Simulation summary

Crystal & Theory & Remark & Binding energy (positive if they attract) (between neutral defects) [eV] \\
\hline
vanadium on Mo's site beside O on Te's site in free-standing monolayer 2H-MoTe2 & DFT-HSE06 & not checked against measurements & 0.31 \\